Calculated properties

SiO2 (amorphous, dried, strained and exposed Si, free OH: 1.4/nm²), C atom (bonded to 3 H and C) of intact adsorbed EtCOOH, 0.69 nm⁻² coverage / r2SCAN ΔSCF on r2SCAN+rVV10 geometries (remark: not checked against measurements; one small patch, and a learned potential made the glass; the surface is metastable, as it has a lower form; at best metastable, as a reacted form is lower) / core-level C 1s binding-energy shift (relative to C bonded to 3 H and C in gaseous EtCOOH) 0.45 eV / initial-state part of the C 1s shift (relative to C bonded to 3 H and C in gaseous EtCOOH) 1.33 eV / final-state (screening) part of the C 1s shift (relative to C bonded to 3 H and C in gaseous EtCOOH) -0.88 eV